DFT results

NiPt5Al2 (I4/mmm); r²SCAN (remark: doubtful: the cell and its end members may not have kept one structure); energy of mixing ΔE_mix (reference states: Ni3Al and Pt3Al, both in space group Pm-3m) -27.96 meV atom⁻¹